Computed values

- a-InTiO_x (In:Ti = 5:1): DFT-HSE06 (remark: a learned potential made the glass; not checked against measurements) valence band maximum (VBM) composition, In part 5 %, valence band maximum (VBM) composition, Ti part 1 %, valence band maximum (VBM) composition, O part 94 %
- amorphous InGaZnO4 of low density (5.53 g/cm³): DFT-HSE06 (remark: a learned potential made the glass) valence band maximum (VBM) composition, In part 1 %, valence band maximum (VBM) composition, Ga part 2 %, valence band maximum (VBM) composition, Zn part 14 %, valence band maximum (VBM) composition, O part 83 %
- a-InSnO_x (In:Sn = 5:1): DFT-HSE06 (remark: a learned potential made the glass; not checked against measurements) valence band maximum (VBM) composition, In part 5 %, valence band maximum (VBM) composition, Sn part 0 %, valence band maximum (VBM) composition, O part 95 %
- amorphous In-Zn oxide (In:Zn = 1:2): DFT-HSE06 (remark: a learned potential made the glass) valence band maximum (VBM) composition, In part 1 %, valence band maximum (VBM) composition, Zn part 17 %, valence band maximum (VBM) composition, O part 82 %